Simulation summary

Compound, System, Method, Remark, Segregation energy at the TiN fracture surface relative to substitutional solute in bulk Al3Sc (negative if favourable) [eV]
Ti replacing Al at the coincidence heterointerface of Al3Sc(111) and the N-terminated (111) face of TiN, "one solute atom per 0.87 nm², matched at 1:4 surface cells, rotated by 0°, TiN strained by -3.4% and -3.4%", DFT (r2SCAN), "not checked against measurements; an idealized interface, with no sites tried inside the TiN; the conductor would break within itself first", -3.89